HISS run on ZrPtSi (space group P63mc) finished: density of states within about 0.4 eV of the Fermi level = 0.185 states/eV per atom
HSE12s run on yttrium scandium nitride YSc₂N (space group R3̄m), neutral missing scandium atom (v_Sc), 36-atom supercell finished: density of states within about 0.4 eV of the Fermi level = 0.834 states/eV per atom
PBEsol run on Cd₃MgS₂Te₂ (space group Cm) (remark: doubtful) finished: static dielectric constant = 10
N12-SX run on intermetallic BaSr (space group I4₁/amd) finished: calculated band gap = 0.0 eV
PBEsol+D3 run on BaSb₂O₄ (space group C2/m) (remark: doubtful: it includes the strain energy of another functional's geometry) finished: formation energy = -1.9 eV per atom
r²SCAN run on Mg2CdZn2S5 (space group I-4m2), Sb substituting for S (next to 2 Cd and 2 Mg), 1 in 25 finished: calculated widest gap near the Fermi level = 1.374 eV, calculated gap between filled and empty levels = 0.674 eV
HSE06 run on HgCd₂SeTe₂(010) surface (space group Cmc2₁), 11.7 Å slab finished: calculated band gap = 1.7 eV
PBEsol run on intermetallic MgPd₃Cu₂ (space group P3̄m1) finished: bulk modulus = 155 GPa
PBEsol run on In₄Se₃S, arsenic-on-selenium substitution (As_Se) (site 3 of 3) in a sheet, substitution level 1/12 finished: substitution energy = 1.9 eV
PBEsol run on LaPt4Zn2Al (space group R-3m), (10-10) surface, 4.9 Å film finished: work function = 3.9 eV
r²SCAN run on intermetallic Au₅Cu (space group Cmmm) finished: volume = 17 Å³ per atom
HSE06 run on orthorhombic barium disilicide, zinc-on-silicon substitution (Zn_Si) (site 1 of 3), substitution level 1/32 finished: lattice constant a = 8.943 Å, lattice constant b = 6.762 Å, lattice constant c = 11.56 Å, mean distance from the doped site to its 3 nearest neighbours = 2.750 Å, change in volume per atom = -0.004 %